Simulation summary

PBEsol+DMFT predicts that HfZrMoGa [#99] has a largest lasting moment of a d shell in the paramagnet of 0.088 μB, a largest instantaneous moment of a d shell of 1.699 μB and a mass enhancement of the quasiparticles of 1.050.
PBEsol+DMFT predicts that Pd2AgSn [#123] has a largest lasting moment of a d shell in the paramagnet of 0.000 μB, a largest instantaneous moment of a d shell of 0.644 μB and a mass enhancement of the quasiparticles of 1.015.
PBEsol+DMFT gives YCoAl2 [#63] a largest lasting moment of a d shell in the paramagnet of 0.143 μB, a largest instantaneous moment of a d shell of 1.369 μB and a mass enhancement of the quasiparticles of 1.160.
PBEsol+DMFT predicts that Zr2VFe3 [#166] has a largest lasting moment of a d shell in the paramagnet of 0.782 μB, a largest instantaneous moment of a d shell of 1.983 μB and a mass enhancement of the quasiparticles of 1.871.
PBEsol+DMFT gives C54 TiSi2 a largest lasting moment of a d shell in the paramagnet of 0.073 μB, a largest instantaneous moment of a d shell of 1.638 μB and a mass enhancement of the quasiparticles of 1.095.
PBEsol+DMFT gives Mn4CN [Fdd2] a largest lasting moment of a d shell in the paramagnet of 2.434 μB and a largest instantaneous moment of a d shell of 2.984 μB.
PBEsol+DMFT gives CuAsS [#31] (lattice parameters set to NiAsS values) a largest lasting moment of a d shell in the paramagnet of 0.009 μB, a largest instantaneous moment of a d shell of 0.495 μB and a mass enhancement of the quasiparticles of 1.006.
PBEsol+DMFT gives MgHfNi2 [Immm] a largest lasting moment of a d shell in the paramagnet of 0.076 μB, a largest instantaneous moment of a d shell of 0.993 μB and a mass enhancement of the quasiparticles of 1.207.
PBEsol+DMFT gives beta-NbH a largest lasting moment of a d shell in the paramagnet of 0.000 μB, a largest instantaneous moment of a d shell of 1.700 μB and a mass enhancement of the quasiparticles of 1.096.
PBEsol+DMFT predicts that Zr4NiGe [#97] has a largest lasting moment of a d shell in the paramagnet of 0.065 μB, a largest instantaneous moment of a d shell of 1.047 μB and a mass enhancement of the quasiparticles of 1.044.
PBEsol+DMFT gives Rh [#194] (+1% (0001) biaxial strain) a largest lasting moment of a d shell in the paramagnet of 0.158 μB, a largest instantaneous moment of a d shell of 1.332 μB and a mass enhancement of the quasiparticles of 1.241.
PBEsol+DMFT gives LaTi2Ir3 [P4/mmm] a largest lasting moment of a d shell in the paramagnet of 0.052 μB, a largest instantaneous moment of a d shell of 1.539 μB and a mass enhancement of the quasiparticles of 1.037.
PBEsol+DMFT gives Mo2Ir [#139] a largest lasting moment of a d shell in the paramagnet of 0.072 μB and a largest instantaneous moment of a d shell of 1.755 μB.
PBEsol+DMFT gives MgAgAs-type TiPtGe a largest lasting moment of a d shell in the paramagnet of 0.055 μB and a largest instantaneous moment of a d shell of 1.573 μB.
PBEsol+DMFT predicts that Heusler TiCo2Al [Fm-3m] has a largest lasting moment of a d shell in the paramagnet of 0.352 μB, a largest instantaneous moment of a d shell of 1.582 μB and a mass enhancement of the quasiparticles of 1.675.
PBEsol+DMFT predicts that C54 NbSi2 has a largest lasting moment of a d shell in the paramagnet of 0.022 μB, a largest instantaneous moment of a d shell of 1.709 μB and a mass enhancement of the quasiparticles of 1.064.
PBEsol+DMFT predicts that BaLaCuO4 [#107] has a largest lasting moment of a d shell in the paramagnet of 0.175 μB, a largest instantaneous moment of a d shell of 0.936 μB and a mass enhancement of the quasiparticles of 1.378.
PBEsol+DMFT gives CrFe2Ni [#123] (external pressure of 2.5 GPa) a largest lasting moment of a d shell in the paramagnet of 1.191 μB, a largest instantaneous moment of a d shell of 2.386 μB and a mass enhancement of the quasiparticles of 2.610.
PBEsol+DMFT gives Fe5Pb [#164] a largest lasting moment of a d shell in the paramagnet of 2.386 μB and a largest instantaneous moment of a d shell of 2.653 μB.
PBEsol+DMFT predicts that Sr2Ca2Ru4SiGe3 [#107] (+1.6% (001) biaxial strain) has a largest lasting moment of a d shell in the paramagnet of 0.051 μB, a largest instantaneous moment of a d shell of 1.402 μB and a mass enhancement of the quasiparticles of 1.072.
PBEsol+DMFT predicts that Sn4TiS4Se6 [#156] has a largest lasting moment of a d shell in the paramagnet of 0.000 μB and a largest instantaneous moment of a d shell of 1.426 μB.
PBEsol+DMFT predicts that W2TiSiC4 [#156] (+2% (0001) biaxial strain) has a largest lasting moment of a d shell in the paramagnet of 0.048 μB, a largest instantaneous moment of a d shell of 1.475 μB and a mass enhancement of the quasiparticles of 1.020.
PBEsol+DMFT gives RuAuO3 [#47] a largest lasting moment of a d shell in the paramagnet of 0.177 μB, a largest instantaneous moment of a d shell of 1.494 μB and a mass enhancement of the quasiparticles of 1.142.
PBEsol+DMFT gives TiCrC [#129] a largest lasting moment of a d shell in the paramagnet of 0.135 μB, a largest instantaneous moment of a d shell of 1.916 μB and a mass enhancement of the quasiparticles of 1.220.